When a shorted capacitor of polar (Pca21) Hf0.5Zr0.5O2 (001) between Pt(110) electrodes (8 cation planes thick, ordered alloy, fcc Pt strained to fit the film, abrupt single-domain model, polarization counted from cubic fluorite, polarized from bottom to top, with one O moved from the film's outermost layer into the electrode at the bottom interface, one per 79 Å², neutral cell, planes counted from the interface that the polarization points away from) is calculated with r²SCAN+rVV10 (remark: not checked against measurements; the electrode is strained by up to 5.7%; an electrode reconstructed; the defect is spread over several sites), the density of states at the Fermi level in cation plane 7 is 0.0031 per eV per cation and the density of states at the Fermi level in cation plane 8 is 0.040 per eV per cation.

We ran r²SCAN+rVV10 on a shorted capacitor of tetragonal (P4mm) PbTiO3 (001) between Pt(001) electrodes (13 cation planes thick, ending in PbO, fcc Pt strained to fit the film, abrupt single-domain model, planes counted from the interface that the polarization points away from) (remark: not checked against measurements) and found that its density of states at the Fermi level in cation plane 7 is 1e-05 per eV per cation, its density of states at the Fermi level in cation plane 8 is 2.6e-05 per eV per cation, its density of states at the Fermi level in cation plane 9 is 4.4e-05 per eV per cation, its density of states at the Fermi level in cation plane 10 is 0.00052 per eV per cation, its density of states at the Fermi level in cation plane 11 is 0.0015 per eV per cation and its density of states at the Fermi level in cation plane 12 is 0.010 per eV per cation.

When a shorted SrMoO3(001)/BaTiO3(001)/SrMoO3(001) MFM stack (tetragonal P4mm ferroelectric, SrO electrode termination) (17 cation planes thick, ending in TiO2, cubic perovskite SrMoO3 strained to fit the film, abrupt single-domain model, planes counted from the interface that the polarization points away from) is calculated with r²SCAN+rVV10 (remark: not checked against measurements), the density of states at the Fermi level in cation plane 7 is 0.021 per eV per cation, the density of states at the Fermi level in cation plane 8 is 0.00058 per eV per cation, the density of states at the Fermi level in cation plane 9 is 0.071 per eV per cation, the density of states at the Fermi level in cation plane 10 is 0.0016 per eV per cation, the density of states at the Fermi level in cation plane 11 is 0.19 per eV per cation and the density of states at the Fermi level in cation plane 12 is 0.0037 per eV per cation.

We ran r²SCAN+rVV10 on a shorted FeCAP made of (001)-oriented Pca21 ZrO2 and (111)-oriented, vanadium-terminated VN electrodes (slab spanning 8 cation planes, NaCl-structure VN constrained to the film's in-plane lattice, one domain, abrupt interfaces, P referenced to cubic fluorite and directed away from the interface where plane numbering starts) (remark: not checked against measurements; the electrode is strained by up to 5.0%) and found that its density of states at the Fermi level in cation plane 7 is 0.0082 per eV per cation and its density of states at the Fermi level in cation plane 8 is 0.14 per eV per cation.

We ran r²SCAN+rVV10 on a shorted ferroelectric capacitor with P4mm PbTiO3(001) meeting the terminal Ir plane of IrAl(001) at both interfaces (16 cation planes thick, ending in TiO2 below and PbO above, CsCl-type IrAl strained to fit the film, abrupt single-domain model, polarized away from the top interface, planes counted from the interface that the polarization points away from) (remark: not checked against measurements; the electrode is strained by up to 8.3%) and found that its density of states at the Fermi level in cation plane 7 is 4.8e-05 per eV per cation, its density of states at the Fermi level in cation plane 8 is 7.9e-05 per eV per cation, its density of states at the Fermi level in cation plane 9 is 6.7e-05 per eV per cation, its density of states at the Fermi level in cation plane 10 is 0.0027 per eV per cation, its density of states at the Fermi level in cation plane 11 is 0.00049 per eV per cation and its density of states at the Fermi level in cation plane 12 is 0.047 per eV per cation.

We ran r²SCAN+rVV10 on a shorted Hf0.5Zr0.5O2 FeCAP (Pca21 phase, (001) orientation) with IrAl(110) on both sides (8 cation planes thick, ordered alloy, CsCl-type IrAl strained to fit the film, abrupt single-domain model, polarization counted from cubic fluorite, planes counted from the interface that the polarization points away from) (remark: not checked against measurements) and found that its density of states at the Fermi level in cation plane 7 is 0.0038 per eV per cation and its density of states at the Fermi level in cation plane 8 is 0.058 per eV per cation.

We ran r²SCAN+rVV10 on a short-circuited W(110)/Hf0.5Zr0.5O2(001)/W(110) capacitor with a polar Pca2_1 film (8 cation planes thick, ordered alloy, bcc W strained to fit the film, abrupt single-domain model, polarization counted from cubic fluorite, with 1/6 O added for each outermost cation at its top interface, polarized away from the top interface, planes counted from the interface that the polarization points away from) (remark: not checked against measurements) and found that its density of states at the Fermi level in cation plane 7 is 0.0085 per eV per cation and its density of states at the Fermi level in cation plane 8 is 0.22 per eV per cation.

When a shorted capacitor of polar (Pca21) HfO2 (001) between O-ended RuO2(100) electrodes (8 cation planes thick, rutile RuO2 strained to fit the film, abrupt single-domain model, polarization counted from cubic fluorite, planes counted from the interface that the polarization points away from) is calculated with r²SCAN+rVV10 (remark: not checked against measurements; an electrode reconstructed), the density of states at the Fermi level in cation plane 7 is 0.0028 per eV per cation and the density of states at the Fermi level in cation plane 8 is 0.059 per eV per cation.

When a shorted FeCAP made of (001)-oriented Pca21 Hf0.5Zr0.5O2 and (111)-oriented, titanium-terminated TiN electrodes (8 cation planes thick, ordered alloy, rock-salt TiN strained to fit the film, abrupt single-domain model, polarization counted from cubic fluorite, polarized from bottom to top, with one O moved from the film's outermost layer into the electrode at the bottom interface, one per 79 Å², neutral cell, planes counted from the interface that the polarization points away from) is calculated with r²SCAN+rVV10 (remark: not checked against measurements; an electrode reconstructed; the vacancy moved or changed its form; the defect is spread over several sites; the film became distorted at an interface), the density of states at the Fermi level in cation plane 7 is 0.060 per eV per cation and the density of states at the Fermi level in cation plane 8 is 0.34 per eV per cation.

We ran r²SCAN+rVV10 on a short-circuited metal-insulator-metal stack (metal: Pt(111), insulator: wurtzite Al0.67Sc0.33N(0001)) (8 cation planes thick, ordered alloy with zigzag chains of the rarer cation, fcc Pt strained to fit the film, abrupt single-domain model, with Al in place of all the outermost cations at its top interface, polarized toward the top interface, planes counted from the interface that the polarization points away from) (remark: not checked against measurements) and found that its density of states at the Fermi level in cation plane 7 is 0.012 per eV per cation and its density of states at the Fermi level in cation plane 8 is 0.0074 per eV per cation.

When a polar tetragonal (P4mm) BaTiO3(001) slab between the (001) faces of two short-circuited platinum electrodes (16 cation planes thick, ending in TiO2 below and BaO above, fcc Pt strained to fit the film, abrupt single-domain model, polarized toward the top interface, planes counted from the interface that the polarization points away from) is calculated with r²SCAN+rVV10 (remark: not checked against measurements), the density of states at the Fermi level in cation plane 7 is 7.1e-06 per eV per cation, the density of states at the Fermi level in cation plane 8 is 8.9e-08 per eV per cation, the density of states at the Fermi level in cation plane 9 is 3.2e-06 per eV per cation, the density of states at the Fermi level in cation plane 10 is 4.5e-08 per eV per cation, the density of states at the Fermi level in cation plane 11 is 3.7e-05 per eV per cation and the density of states at the Fermi level in cation plane 12 is 1.1e-06 per eV per cation.

We ran r²SCAN+rVV10 on a polar tetragonal (P4mm) KNbO3(001) slab between the (001) faces of two short-circuited silver electrodes (17 cation planes thick, ending in NbO2, fcc Ag strained to fit the film, abrupt single-domain model, polarity named as it started, planes counted from the interface that the polarization points away from) (remark: not checked against measurements; the film lost most of its polarization as it relaxed) and found that its density of states at the Fermi level in cation plane 7 is 0.55 per eV per cation, its density of states at the Fermi level in cation plane 8 is 0.0091 per eV per cation, its density of states at the Fermi level in cation plane 9 is 0.88 per eV per cation, its density of states at the Fermi level in cation plane 10 is 0.013 per eV per cation, its density of states at the Fermi level in cation plane 11 is 0.99 per eV per cation and its density of states at the Fermi level in cation plane 12 is 0.011 per eV per cation.

We ran r²SCAN+rVV10 on a short-circuited metal-insulator-metal stack (metal: Al(111), insulator: wurtzite AlN(0001)) (8 cation planes thick, fcc Al strained to fit the film, abrupt single-domain model, polarized from bottom to top, with one N moved from the film's outermost layer into the electrode at the top interface, one per 58 Å², neutral cell, planes counted from the interface that the polarization points away from) (remark: not checked against measurements; an electrode reconstructed) and found that its density of states at the Fermi level in cation plane 7 is 0.0068 per eV per cation and its density of states at the Fermi level in cation plane 8 is 0.043 per eV per cation.

We ran r²SCAN+rVV10 on a short-circuited metal-insulator-metal stack (metal: Ta(111), insulator: wurtzite Al0.67Sc0.33N(0001)) (8 cation planes thick, ordered alloy with zigzag chains of the rarer cation, bcc Ta strained to fit the film, single domain, planes counted from the interface that the polarization points away from) (remark: not checked against measurements; the electrode is strained by up to 5.3%; an electrode reconstructed; an interface reacted) and found that its density of states at the Fermi level in cation plane 7 is 0.012 per eV per cation and its density of states at the Fermi level in cation plane 8 is 0.074 per eV per cation.

When a shorted SrMoO3(001)/PbZr0.5Ti0.5O3(001)/SrMoO3(001) MFM stack (tetragonal P4mm ferroelectric, MoO2 electrode termination) (17 cation planes thick, ending in PbO, ordered alloy, cubic perovskite SrMoO3 strained to fit the film, abrupt single-domain model, planes counted from the interface that the polarization points away from) is calculated with r²SCAN+rVV10 (remark: not checked against measurements), the density of states at the Fermi level in cation plane 7 is 4e-06 per eV per cation, the density of states at the Fermi level in cation plane 8 is 1.9e-05 per eV per cation, the density of states at the Fermi level in cation plane 9 is 8.2e-05 per eV per cation, the density of states at the Fermi level in cation plane 10 is 0.0015 per eV per cation, the density of states at the Fermi level in cation plane 11 is 0.0021 per eV per cation and the density of states at the Fermi level in cation plane 12 is 0.067 per eV per cation.

When a wurtzite-phase Al0.67Sc0.33N (0001) layer between two grounded Zr-terminated ZrN (111) contacts (film thickness: 8 cation planes, alloy order: zigzag minority-cation chains, electrodes: rock-salt ZrN strained to the film, interfaces: abrupt, single domain, plane order: tail to head of P) is calculated with r²SCAN+rVV10 (remark: not checked against measurements), the density of states at the Fermi level in cation plane 7 is 0.0046 per eV per cation and the density of states at the Fermi level in cation plane 8 is 0.014 per eV per cation.